Formula, Case, Functional, Remark, Vertical level above valence band of amorphous Si3N4 (charge +1 to 0) [eV], Relaxation energy after the vertical transition (charge +1 to 0) [eV], Mass-weighted displacement ΔQ between the charge states (+1/0) [amu^½ Å]
extra C atom at an interstitial site near the SiO2/Si3N4 interface, "1.3 Å into the amorphous SiO2 from interface 2, bonded to 1 N + 1 O + 1 Si at charge +2, bonded to 1 O + 2 Si at charge -2", HSE06, one site in one model; one charge is only metastable; the defect moves or rebonds away from this site; its depth differs with its charge; this method missed its lab check; includes rebonding, 3.12, 3.70, 18.5